According to HSE06+D3, AlAsSiS (space group P3m1) (-1% biaxial strain parallel to (0001)) has a V/N of 22.5 Å3/atom. At the r2SCAN+D3(BJ) level, 1T-platinum disulfide (space group P-3m1) (remark: doubtful) shows a hole conductivity effective mass (directional harmonic mean) of 1.199 m0. At the rMS-RPBEl level, Rh5Fe (space group P4/mmm) (under 15 GPa pressure) (remark: not the ground state) shows a magnetic moment of 0.41 μB/atom. At the rev-vdW-DF2 level, Hf3TiSe8 (space group R-3m) shows a formation enthalpy of -1.28 eV atom⁻¹.